BaCu2Ga2 (space group #139) | r2SCAN | real part of the dielectric function at 633 nm: -9.6 | imaginary part of the dielectric constant at a wavelength of 633 nm: 16
BaMg4Pd2 (space group #136) | r2SCAN | real part of the dielectric function at 633 nm: -9.2 | imaginary part of the dielectric constant at a wavelength of 633 nm: 13